First-principles data

With r2SCAN with HSE06 band edges, we obtain for a substitutional Sc impurity at the Al site in Al$_7$BN$_8$ (Cm) (ordered alloy, Wyckoff position 4b, coordinated by 4 N at an average distance of 1.90 Å) (remark: a further charge may be stable) a max. stable charge state q of 2 e. Calculations on a substitutional Ge impurity at the Te site in CdTe with r2SCAN+rVV10 with HSE06 band edges (remark: a further charge may be stable) yield a max. stable charge state q of 2 e and a lowest stable charge state q of -2 e. With HSE06 hybrid DFT, we obtain for interstitial Co in ZrSiO4 (I41/amd) (remark: a lower state may be missing; this method missed its lab check) a max. stable charge state q of 3 e. With DD-RSH-CAM, we obtain for a substitutional Si impurity at the Sb site in AlGaSb$_2$ (P$\bar{4}$m2) (ordered alloy) (remark: this method missed its lab check) a max. stable charge state q of 0.00 e and a lowest stable charge state q of -1 e. Calculations on a substitutional Fe impurity at the Ga site in luzonite AlAs$_4$Ga$_3$ (P$\bar{4}$3m) (ordered alloy) with DD-RSH-CAM (remark: this method missed its lab check) yield a max. stable charge state q of 0.00 e and a lowest stable charge state q of -1 e. Calculations on Pd on Al's site in rhombohedral LaAlO3 (R-3c) with DD-RSH-CAM yield a max. stable charge state q of 1 e and a lowest stable charge state q of -3 e. With r2SCAN with HSE06 band edges, we obtain for a substitutional Gd impurity at the Zn site in MgO$_2$Zn (Pmc2$_1$) (ordered alloy) (remark: a further charge may be stable; this method missed its lab check) a max. stable charge state q of 1 e and a lowest stable charge state q of 0.00 e. With DD-RSH-CAM, we obtain for an interstitial F atom in Bi$_3$SbTe$_6$ (R$\bar{3}$m) (ordered alloy) (remark: a lower state may be missing; a charge may not be stable; a further charge may be stable; this method missed its lab check) a max. stable charge state q of 1 e and a lowest stable charge state q of -1 e. Calculations on an interstitial Cu atom in AlInP$_2$ (P$\bar{4}$m2) with r2SCAN with HSE06 band edges (remark: a lower state may be missing) yield a max. stable charge state q of 1 e and a lowest stable charge state q of 0.00 e. With r2SCAN with HSE06 band edges, we obtain for an interstitial O atom in AlGa$_3$P$_4$ (P$\bar{4}$3m) (ordered alloy) (remark: a charge may not be stable; a lower state may be missing) a max. stable charge state q of 0.00 e and a lowest stable charge state q of -2 e. With r2SCAN+rVV10 with HSE06 band edges, we obtain for a substitutional Au impurity at the Ge site in Ge$_4$SSe$_3$ (P$\bar{1}$) (at the 2i position of the ordered alloy, a site surrounded by 1 S and 2 Se atoms at 2.53 Å on average) (remark: a further charge may be stable; this method missed its lab check) a max. stable charge state q of 0.00 e and a lowest stable charge state q of -3 e. Calculations on a substitutional P impurity at the Se site in Ge$_4$S$_3$Se (P$\bar{1}$) (ordered alloy) with DD-RSH-CAM (remark: this method missed its lab check) yield a max. stable charge state q of 0.00 e and a lowest stable charge state q of -1 e.